Ba2ZrPbO6 in P4/mmm by DFT (r2SCAN) → calculated Eg 0.8 eV
Hf3S5Te, sheet by DFT (r2SCAN) → CBM depth below vacuum 4.9 eV